formula; space group; system; functional; remark; calculated band gap [eV]
Cr12Pd3Rh; Fm-3; -; revTPSS; -; 0.0
TiCoSi4; R-3m; -; HSEsol; -; 0.0
MgPd2As; Pnma; (001) surface, 11.2 Å film; HSE06 hybrid DFT; -; 0.0
MgNi2H3; Cmce; (110) slab, 6.0 Å film; EV93; -; 0.0
YZnSn2; -; (100) film, about 9 Å thick, with Si for the outermost Sn; HSE06 hybrid DFT; -; 0.0
TaRh2Ga; P4/mmm; -; HSE03+SOC; -; 0.0
GeI2; P-3m1; -; HSE12s; -; 2.6
BaPdSi3; I4mm; (100) slab, 8.7 Å film; DFT-LDA; -; 0.0
LuCo2Ge2; I4/mmm; -; HSE06 hybrid DFT; -; 0.0
Sc4PdZnGa2; R-3m; (11-20) slab, 11.7 Å film; HSE06 hybrid DFT; -; 0.0
Pb4SnS3Se2; Cm; -; vdW-DF-cx; -; 0.5
Ru2Pt3; R-3m; (10-11) slab, 4.7 Å film; HSEsol; -; 0.0
nickel metasilicate (NiSiO3); C2/c; (001) slab, 7.3 Å film; r2SCAN meta-GGA; doubtful: the cells may differ in a second way, such as a distortion that only some of them made, so their differences needn't come from the stated change; 1.2
Rb2CaZn2Se2S2; Cm; -; PBEsol+D3(BJ); -; 1.8
Pt8In; I4/mmm; -; r2SCAN meta-GGA; -; 0.0
LiBa3SrB3N6; R-3m; -; HSE06 hybrid DFT; -; 3.3